Simulation summary

With HISS, we obtain for Zn on the Ga site (ZnGa) in MnGa2SbO8 in Cmmm (1 in every 4 substituted) (remark: doubtful: the cell isn't fully relaxed) a density of states within about 0.4 eV of the Fermi level of 0.055 states/eV per atom, a spin polarisation near the Fermi level of 100 %, a net spin moment of the cell of 3 μB and a largest spin moment on one atom of 2.763 μB.

With r2SCAN, we obtain for Ti4Co2Al5 in P2/m a density of states within about 0.4 eV of the Fermi level of 0.530 states/eV per atom, a shear modulus (Hill average) of 81.68 GPa, a Young's modulus (Hill average) of 201.8 GPa, a Poisson's ratio (Hill average) of 0.235, a longitudinal speed of sound in a polycrystal of 7.321 km/s and a transverse speed of sound in a polycrystal of 4.307 km/s.

Calculations on Sn on the Sb site (SnSb) (site 2 of 3) in Ba2YPd3Sb4 in C222 (1 in every 12 substituted) with N12 yield a density of states within about 0.4 eV of the Fermi level of 0.415 states/eV per atom.

Calculations on a neutral Cu-on-Zn antisite (CuZn) (4-fold site) in Ca2Cu4Zn3Al in P-4m2 (supercell size: 30 atoms) with HISS yield a density of states within about 0.4 eV of the Fermi level of 0.341 states/eV per atom.

With TM, we obtain for C on the N site (CN) (site 1 of 4) in HfZr6N7 in I4/mmm (7.14% C-doped) a density of states within about 0.4 eV of the Fermi level of 0.314 states/eV per atom.

Calculations on Nb on the Ti site (NbTi) (site 2 of 3) in Ti5In6 in C2/m (1 in every 15 substituted) with PBEsol yield a density of states within about 0.4 eV of the Fermi level of 0.856 states/eV per atom.

Calculations on W on the Cr site (W_Cr) in VCr2Mn3 in P4/mmm (1 in every 8 substituted) with r²SCAN+rVV10 yield a density of states within about 0.4 eV of the Fermi level of 1.165 states/eV per atom.

Calculations on RuPt2CuAl8 in P422 with HSEsol yield a density of states within about 0.4 eV of the Fermi level of 0.345 states/eV per atom.